| compound | system | method | remark | magnetic moment at the Ru solute site [μB] |
|---|---|---|---|---|
| Ru solute at the Σ13(510)[001] symmetric tilt grain boundary of fcc Cu | substituting for Cu, 1.02 solute atoms per nm² | DFT (PBEsol) | the functionals differ on the solute's moment | 0.00 |